Compound & Symmetry & System & Method & Result \\
\hline
Hf2Ta2Se7Te & Pm & - & HSE06+D3(BJ) & density of electronic states g(E) within roughly 0.4 eV on either side of the Fermi level 0.290 states/eV per atom \\
Fe4Pd4Co5 & I4/m & - & PBEsol & density of electronic states g(E) within roughly 0.4 eV on either side of the Fermi level 0.798 states/eV per atom; spin polarization near the Fermi level -57.82 %; maximum spin magnetic moment on a single atom 2.838 μ_B \\
C20H12N4NiS8 & P-1 & - & MS-PBEl & density of electronic states g(E) within roughly 0.4 eV on either side of the Fermi level 0.091 states/eV per atom; spin polarization near the Fermi level -20.53 %; maximum spin magnetic moment on a single atom 0.315 μ_B \\
Au6Sn2Bi3Sb & Amm2 & +1.6% uniaxial strain parallel to [001] & HSE06 & density of electronic states g(E) within roughly 0.4 eV on either side of the Fermi level 0.344 states/eV per atom; elastic strain energy 1.776 meV/atom; applied uniaxial stress (σ > 0 for tension) 1.501 GPa \\
HgVS2 & Pmc2_1 & antiferromagnetic order between adjacent (100) planes & HISS & density of electronic states g(E) within roughly 0.4 eV on either side of the Fermi level 0.133 states/eV per atom; maximum spin magnetic moment on a single atom 1.466 μ_B \\
ScCu7O12 & Im-3 & +3% (110) biaxial strain & r2SCAN & density of electronic states g(E) within roughly 0.4 eV on either side of the Fermi level 0.394 states/eV per atom; average in-plane normal stress (+ tensile, − compressive) 8.521 GPa \\
Hf3Fe2Ni & I4/mmm & ordered, space group I4/mmm, 67% unlike pairs & PBEsol & density of electronic states g(E) within roughly 0.4 eV on either side of the Fermi level 0.789 states/eV per atom; Hill-averaged shear modulus GH 65.49 GPa; Hill-averaged Young's modulus 175.2 GPa; maximum phonon frequency at Γ (simulation cell) 224.6 cm-1; total-energy difference E − E(ordered P4/mmm) 3.958 meV/atom; polycrystalline Poisson's ratio ν (Hill average) 0.338 \\
Cd2SnS3 & C2/m & Immm-type ordering & rev-vdW-DF2 & density of electronic states g(E) within roughly 0.4 eV on either side of the Fermi level 0.125 states/eV per atom \\